Computed values

compound	symmetry	system	method	remark	result
a-SiO$_2$ (F coverage: 4.1 nm⁻²)	-	HfCl4 adsorbed, lateral cell area: 1.45 nm²	HSE06-D3(BJ)//r2SCAN+rVV10	not checked against measurements; one patch of a glass that a learned potential made; the slab has a lower form	molecular adsorption energy (negative if bound) -0.74 eV
Si(100)-(2×1), with one H on each dimer atom	-	In atom (in C2H6In; bonded to 2 C, and to Si of the surface) of the adsorbed product of the step Si-H* + InMe3 → Si-InMe2* + CH4, coverage 0.85 per nm²	HSE06 ΔSCF on r2SCAN+rVV10 geometries	not checked against measurements; the product may have lower forms	core-level In 3d5/2 binding-energy shift (relative to In bonded to 3 C in gaseous InMe3) -1.20 eV
ferroelectric lithium niobate	R3c	B substituting for Li	DD-RSH-CAM	a less sure level	transition level above valence band (+2/+1) 4.86 eV; transition level below conduction band (+2/+1) 1.43 eV; transition level above valence band (+1/0) 6.00 eV; transition level below conduction band (+1/0) 0.29 eV
a-InGaZnO$_4$ model prepared by cooling at 270 K/ps	-	O atom (bonded to 2 In and 1 Ga; 3.28 Å from the defect) at an O vacancy (charge +2; the missing O was bonded to 1 In, 1 Ga and 1 Zn; nearest metals In at 1.9 Å, Zn at 2.0 Å, Ga at 2.5 Å, Ga at 3.1 Å and Ga at 3.3 Å)	r2SCAN	such values missed their lab check; a learned potential made the glass	quadrupole coupling C_Q of ¹⁷O -4.67 MHz; field-gradient asymmetry η 0.88
monoclinic hafnium oxide	P2$_1$/c	Ti substituting for Hf, spin magnetic moments of 1 and 0 μB in charge states +1 and 0, respectively	HISS	the host also self-traps holes; such values missed their lab check	vertical photoionization energy (hole release from charge +1) 2.34 eV
clean Co(0001) surface	-	surface Co atom (bonded to 9 Co, and to Ga of the adsorbate; level with the adsorbate-free surface's top heavy atom; one of 3 alike) beside reacted GaEt3 (split into C4H10Ga (on Co) and C2H5 (on Co)), adsorbate coverage of 1.19 per nm²	RPBE ΔSCF on r2SCAN+rVV10 geometries	its lab check passed, but had no case like this; other products may be lower; about the mean of a spin-split line	core-level Co 2p3/2 binding-energy shift (relative to the substrate's own line) -0.14 eV
reaction MoO2(acac)2* → MoO2(acac)* + acac* on Mo(111)	-	acac: acetylacetonate	harmonic transition-state theory on r2SCAN+rVV10//rev-vdW-DF2	the same calculation in rev-vdW-DF2 missed its lab check on barriers; no saddle, as the path falls straight to the products	log10 of the forward rate constant in s⁻¹ (200 °C) 11.0; log10 of the forward rate constant in s⁻¹ (300 °C) 11.3; log10 of the forward rate constant in s⁻¹ (400 °C) 11.6; log10 of the backward rate constant in s⁻¹ (300 °C, per site at unit coverages) -0.7; log10 of the reaction probability per collision from the gas (300 °C) 0.0
TiO$_2$:Al,Ta (rutile, 1 Al_Ti + 1 Ta_Ti in 8 f.u.)	-	(101) film strained to lattice-match RuO$_2$, minimum-energy configuration among those sampled, P1 space group, ideal rutile coordinate system	LDA	the same calculation in r2SCAN+rVV10 missed its lab check; for one orientation of the dopants; r2SCAN+rVV10 missed a lab check of how strain shifts anatase's soft mode; undoped rutile TiO2 comes out much too soft	soft-mode frequency along a 109 cm-1; soft-mode frequency along b 121 cm-1; soft-mode frequency along c 227 cm-1; soft-mode share of the ionic permittivity along a 0.18; soft-mode share of the ionic permittivity along b 0.36; soft-mode share of the ionic permittivity along c 0.38
gaseous AlMeI	-	name: iodo(methyl)aluminium	binary-encounter-Bethe (BEB) theory on Hartree-Fock orbitals with an ωB97M-V threshold	not checked against measurements	total electron-impact ionization cross section at 50 eV 11.9 Å²; total electron-impact ionization cross section at 70 eV 11.7 Å²; total electron-impact ionization cross section at 100 eV 10.7 Å²; total electron-impact ionization cross section at 200 eV 7.76 Å²; total electron-impact ionization cross section at 500 eV 4.26 Å²; total electron-impact ionization cross section at 1000 eV 2.52 Å²
cubic titanium nitride (TiN)	Fm-3m	Pt interstitial	r2SCAN	not checked against measurements; it pushes an atom of N off its site	solution energy (against bulk Pt) 11.06 eV
β-silicon nitride	-	native N interstitial, spin-polarized, total moment 0 μB at charge state -1 and 1 μB at charge state -2, not the lowest-energy structure but a metastable one at charge state -1	DD-r2SCAN	one charge is never the lowest (negative U)	mass-weighted displacement ΔQ between the charge states (-1/-2) 3.46 amu^½ Å; largest displacement of an atom between the charge states (-1/-2) 0.49 Å
Ru at the Cu(111)/3C-SiC(111) coincidence interface with Si-terminated SiC	-	substitution at the most compressed Cu site, coverage one solute per 0.72 nm², 13 and 9 surface cells matched, relative rotation 13.9°, SiC strained -1.4% and -1.4%	r2SCAN	not checked against measurements; an idealized interface, with no sites tried inside the SiC	segregation energy from a substitutional site in bulk Cu (negative if bound) -0.08 eV